First-principles data

## H interstitial near the amorphous HfO2/amorphous Al2O3 interface, on the a-Al2O3 side, 4.6 Å from interface 2, bonds: 1 O at charge +1, 2 Al at charge -1
DFT-HSE06 results
remark: one site in one model; a metastable level; this method missed its lab check; includes rebonding
vertical charge transition level above the VBM of amorphous HfO2 (charge 0 → -1): 5.26 eV
E(q = -1, geometry of q = 0) − E(q = -1, relaxed geometry): 3.05 eV
vertical charge transition level above the VBM of amorphous HfO2 (charge -1 → 0): 0.13 eV
E(q = 0, geometry of q = -1) − E(q = 0, relaxed geometry): 2.08 eV
mass-weighted structural difference between the equilibrium geometries in charge states 0 and -1: 6.5 amu^½ Å